First-principles data

Within DFT-PBEsol, LaPdGa (No. 187) is found to have a K0 of 79 GPa.

Within DFT-PBEsol, Hf3VN (No. 63) is found to have a K0 of 162 GPa.

Within MEAM (force field), FeCo9 (No. 187) is found to have a K0 of 198 GPa.

Within PET-OMAD-S (machine-learned potential), Hf2Pt2GaBi (No. 122) is found to have a K0 of 139 GPa.

Ta3Nb4CN6 (No. 156) was studied in PET-OMat-S (machine-learned potential), where its K0 equals 320 GPa.

Sr5Ca2 (No. 12) was studied in PET-OMAD-S (machine-learned potential), where its K0 equals 13 GPa.

Within PET-OMAD-S (machine-learned potential), ordered Cu2Zn0.5Hg0.5GeSSe3 (No. 8) is found to have a K0 of 67 GPa.

Within PET-OMat-S (machine-learned potential), Ti2TaNb8 (No. 12) is found to have a K0 of 152 GPa.